First-principles data

According to r²SCAN ΔSCF on HSE06+D3(BJ) geometries, an O atom (bonded to 3 Hf at 1.97 to 2.07 Å; 2.5 Å from the defect's centre; 6.5 Å into the amorphous HfO2 from the other interface) at an O vacancy (charge 0; 5.1 Å into the amorphous HfO2 from the interface) in a stack of amorphous HfO2 on monolayer MoS2 (remark: atoms' shifts narrowly missed their lab check; one small model of the interface) has a defect-induced shift in the O 1s binding energy of the same atom of 0.05 eV.
According to PBEsol ΔSCF on r²SCAN+rVV10 geometries, an O atom (in H2O; bonded to 2 H, and to Al of the surface; donating 2 H bonds to O) of reacted OH (turned into H2O (with H from the slab, on Al)) on amorphous Al2O3 surface with OH at an areal density of 7.2 nm⁻² (at a coverage of 0.90/nm²) (remark: not checked against measurements; one small patch, and a learned potential made the glass; the surface is metastable, as it has a lower form; other products may be lower) has a ΔE_B(O 1s) relative to O bound to 2 H in H2O(g) of -2.04 eV.
At the PBEsol ΔSCF on HSE06 geometries level, an O atom (bonded to 1 H at 1.00 Å and 2 Al at 1.85 to 1.92 Å; bonded to the added H; 2.6 Å into the amorphous Al2O3 from the interface) at an O vacancy with added 2 H (charge +2; 1.8 Å into the amorphous Al2O3 from the interface) in a stack of a-Al2O3/a-SiO2 stack (remark: atoms' shifts narrowly missed their lab check; one small model of the interface; includes a wider rearrangement of the stack) shows a defect-induced shift in the O 1s binding energy of the same atom of 2.42 eV, a ΔE_B^initial(O 1s) vs. the same atom without the defect of 2.15 eV and a final-state component of the O 1s CLS vs. the same atom in the defect-free cell of 0.27 eV.
At the HSE06 ΔSCF on r²SCAN geometries level, an O atom (of a hydroxyl; neighbours Ga at 1.87 Å (which has 4 O), In at 2.18 Å (6 O); H at 1.028 Å; 1.03 Å from the defect) at interstitial H (charge +1; as a hydroxyl; nearest metals Ga at 2.3 Å, Zn at 2.5 Å, Ga at 2.7 Å, In at 2.7 Å and Ga at 3.0 Å) in amorphous In-Ga-Zn oxide (In:Ga:Zn = 3:2:1) (remark: a learned potential made the glass; without the cell's charged background, about 0.2 eV higher per unit of positive charge) shows a ΔBE(O 1s) relative to the O mean in the defect-free film of 1.15 eV.